Computed values

When orthorhombic Nb3N (Pnma) (reaction: release_N2) is calculated with the RPA on a reaction (on r²SCAN's orbitals, with some energies from r²SCAN) (remark: from its rivals), the energy to give off N2 by the RPA is 5.85 eV per molecule.
When orthorhombic Zn3WN4 (Pmn21) (reaction: release_N2) is calculated with the RPA on a reaction (on r²SCAN's orbitals), the energy to give off N2 by the RPA is 1.09 eV per molecule.
When orthorhombic Mg3WN4 (Pmn21) (reaction: release_N2) is calculated with the RPA on a reaction (on r²SCAN's orbitals, with some energies from r²SCAN+rVV10) (remark: with the correction of another form of a product), the energy to give off N2 by the RPA is 1.72 eV per molecule.